With DFT-LDA, we obtain for RaCrS₂ (P4/nmm, No. 129) (antiferromagnetic order between adjacent (110) planes) (remark: doubtful: it includes the strain energy of another functional's geometry) an energy relative to the FM-initialized state of 114.5 meV per Cr atom.